a slab model of the tetragonal Hf0.5Zr0.5O2 (110) surface (P42/nmc, free-standing, 8 cation layers) (3.6 x 3.6 x 5.2 Å reference cell for hkl, interleaved Hf and Zr planes, uncovered surfaces) was studied in r2SCAN+rVV10 (remark: not checked against measurements; it may have no barrier to the lower form; only metastable), where its mean bond length of O bound to 2 cations (at the surface) equals 2.03 Å, its mean Bader charge of O bound to 2 cations (at the surface) equals -1.27 e, its mean bond length of O bound to 3 cations (at the surface) equals 2.08 Å, its mean Bader charge of O bound to 3 cations (at the surface) equals -1.32 e, its mean bond length of O bound to 4 cations (at the surface) equals 2.25 Å and its mean Bader charge of O bound to 4 cations (at the surface) equals -1.35 e.
an m-HfO2 (100) slab in vacuum (P21/c, 6 cation layers) (uncovered surfaces) was studied in r2SCAN+rVV10 (remark: not checked against measurements), where its mean bond length of O bound to 2 cations (at the surface) equals 1.97 Å, its mean Bader charge of O bound to 2 cations (at the surface) equals -1.22 e, its mean bond length of O bound to 4 cations (at the surface) equals 2.23 Å and its mean Bader charge of O bound to 4 cations (at the surface) equals -1.38 e.